We ran LDA on wz-AlN with Zr and compensating vacancies on 6.25% and 2.08% of the cation lattice sites, respectively ((0001) growth plane, -2% biaxial strain, disorder represented by a single quasi-random Al44Zr3N48 supercell) (remark: the same calculation in HSE06 missed its lab check) and found that its calculated band gap Eg (counting any defect levels) is 2.38 eV. We ran harmonic transition-state theory on optB88-vdW//rev-vdW-DF2 on the reaction SiF* → F* + Si* on Si-terminated hexagonal MoSi2(10-11) (remark: the same calculation in rev-vdW-DF2 missed its lab check on barriers) and found that its log₁₀ of the forward rate constant kf (s⁻¹) at 200 °C is 2.0, its log₁₀ of the forward rate constant kf (s⁻¹) at 300 °C is 3.8, its log₁₀ of the forward rate constant kf (s⁻¹) at 400 °C is 5.1 and its log₁₀(k_−1/s⁻¹), reverse step, per site with θ = 1 for each reacting adsorbate, T = 300 °C is 4.5. When polar Pca2₁ ZrO2 containing Ni on 6.25% of cation sites together with compensating O-site vacancies on 3.12% of O sites (fully relaxed at zero stress, one Zr30Ni2O62 special quasirandom structure, uniform switching path that exchanges the polar and spacer layers) is calculated with r2SCAN (remark: the same calculation in r2SCAN+rVV10 missed its lab check; real films switch at far lower fields), the intrinsic coercive field from the maximum slope of the switching path, forward is 4.6 MV/cm and the intrinsic coercive field from the maximum slope of the switching path, backward is 3.9 MV/cm. When a Ru atom (in C5H5Ru; bonded to 5 C, and to 2 O of the surface) of the adsorbed product of the step O-H* + RuCp2 → O-Ru(C5H5)* + CpH on (101) surface of α-cristobalite SiO2 with a single-silanol density of 4.9 nm⁻² (at a coverage of 0.61/nm²) is calculated with HSE06 ΔSCF on r2SCAN+rVV10 geometries (remark: not checked against measurements; the product may have lower forms; less sure for a transition metal in a compound), the core-level Ru 3d5/2 binding-energy shift (relative to Ru bonded to 10 C in gaseous RuCp2) is 0.74 eV. We ran r2SCAN on an In atom (bonded to 4 O; to 5 O without the defect; 3.08 Å from the defect) at an O vacancy (charge +2; the missing O was bonded to 2 In and 2 Zn; nearest metals Zn at 2.3 Å, In at 2.5 Å, Zn at 2.6 Å, In at 3.1 Å and In at 3.3 Å) in a-InGaZnO (In:Ga:Zn = 4:2:3) (remark: not checked against measurements; a learned potential made the glass; without the cell's charged background, about 0.2 eV higher per unit of positive charge; with the core hole its sign may differ) and found that its initial-state indium 1s core-electron binding energy minus its mean value in the film without defects is 0.57 eV and its initial-state In 1s core-level shift (CLS) from the same atom's binding energy in the pristine structure is 0.26 eV. We ran transition-state theory with Eckart tunneling on PBE0-D3(BJ)//ωB97X-D3(BJ) on the gas-phase abstraction WH2Cp2 + H → WHCp2 + H2 (remark: not checked against measurements; in ωB97M-V at 300 °C it's limited by collisions, so only an upper bound; overstated, as the saddle lies below the reactants; strong spin-orbit coupling is left out) and found that its decadic logarithm of the reaction rate constant in cm³ per molecule per second at 100 °C in the high-pressure limit is -8.7, its decadic logarithm of the reaction rate constant in cm³ per molecule per second at 200 °C in the high-pressure limit is -8.6, its decadic logarithm of the reaction rate constant in cm³ per molecule per second at 300 °C in the high-pressure limit is -8.6 and its decadic logarithm of the reaction rate constant in cm³ per molecule per second at 400 °C in the high-pressure limit is -8.5. We ran HSE06 on r2SCAN geometries on the inclusion of four hexagonally stacked layers on (111) in CdSe (F-43m) (both faces together, repeated every 57 Å) (remark: not checked against measurements) and found that its calculated Eg without the fault is 1.486 eV. When the reaction Si-O + HF → Si-F + H-O of one molecule with one Si-O bond in Si30C10O55H30 model of organosilicate glass (SiCOH) with a methyl-to-silicon ratio of 1:3 (attack on the Si of an SiO4 unit at one 1.63 Å bond chosen for a low saddle point, leaving O shared by 2 Si with a bridging angle of 127°) is calculated with r2SCAN+rVV10 (remark: the glass is a bond-switching model), the calculated zone-center band gap of the bare supercell before adding the molecule is 6.16 eV, the calculated Eg (supercell, Γ, pre-reaction complex) is 6.21 eV, the calculated band gap Eg at Γ for the transition structure is 6.11 eV and the calculated Γ-point band gap of the product supercell is 6.25 eV.